Computed values

At the ωB97X-D3(BJ) level, gaseous WF5(NiPr2)⁻ (doublet, anion of: (diisopropylamido)pentafluorotungsten) shows a highest F Hirshfeld spin population of 0.05 and a spin population on the N(iPr)2 ligand (Hirshfeld) of 0.03.